Simulation summary

crystal; functional; remark; E_b of the adatom relative to the free atom (negative = bound) [eV]
a single Rh adatom on Ru(0001), with a full layer of H in fcc hollows; RPBE; the same calculation in r2SCAN+rVV10 missed its lab check on metal adatoms; -3.535
a single Ir adatom on Si(111), with one Cl on each top Si atom; PBEsol; "the same calculation in r2SCAN+rVV10 missed its lab check on metal adatoms; it lies within the top layers, so is no ordinary adatom"; -6.843
single Mo adatom on Cu-substituted W(110) (Cu in 1/4 of the top layer); r2SCAN+rVV10; "this method missed its lab check on metal adatoms; the added element's arrangement is assumed"; -5.142
a single Na adatom on Cu(100); PBEsol; the same calculation in r2SCAN+rVV10 missed its lab check on metal adatoms; -2.031
a single Ta adatom on bare tetragonal W2N(001), of the β-Mo2N type; r2SCAN+rVV10; "this method missed its lab check on metal adatoms; the adatom is metastable, as it's lower once it enters or rearranges the surface; the slab's magnetism may be an artefact; the surface is metastable, as it has a lower form"; -6.721
single Mo adatom on Bi-substituted Co(0001) (Bi in 1/4 of the top layer); r2SCAN+rVV10; "this method missed its lab check on metal adatoms; the adatom is metastable, as it's lower once it enters or rearranges the surface; the added element's arrangement is assumed"; -3.123
Ru/Mo(110) (single adatom, 3% biaxial tensile strain); PBEsol; the same calculation in r2SCAN+rVV10 missed its lab check on metal adatoms; -7.266
isolated Sn adatom on the bare TiN(100) surface; RPBE; "the same calculation in r2SCAN+rVV10 missed its lab check on metal adatoms; the program warned about an electronic state"; -2.103
a single Al adatom on Ir(111); RPBE; the same calculation in r2SCAN+rVV10 missed its lab check on metal adatoms; -3.942
individual Al atom on the (111) surface of Pd; r2SCAN+rVV10; "this method missed its lab check on metal adatoms; the slab's magnetism may be an artefact"; -4.999
Rh adatom (single) on Rh(111), top layer Rh_3Au in composition; PBEsol; "the same calculation in r2SCAN+rVV10 missed its lab check on metal adatoms; functionals disagree on its spin; the added element's arrangement is assumed"; -4.949
individual Ir atom on the (111) surface of Al; RPBE; "the same calculation in r2SCAN+rVV10 missed its lab check on metal adatoms; the adatom is metastable, as it's lower once it enters or rearranges the surface"; -6.231
single Nb adatom on a pseudomorphic Nb monolayer on Ta(110); r2SCAN+rVV10; "this method missed its lab check on metal adatoms; functionals disagree on its spin; the added element's arrangement is assumed"; -5.281
single W adatom on monolayer MoS2; rev-vdW-DF2; "the same calculation in r2SCAN+rVV10 missed its lab check on metal adatoms; the adatom is metastable, as it's lower once it enters or rearranges the surface"; -2.299
individual Fe atom on the (111) surface of Ni; RPBE; the same calculation in r2SCAN+rVV10 missed its lab check on metal adatoms; -3.460
single W adatom on diamond(111), with one H on each top C atom; r2SCAN+rVV10; "this method missed its lab check on metal adatoms; a lower site between the capping atoms may have been missed"; -0.403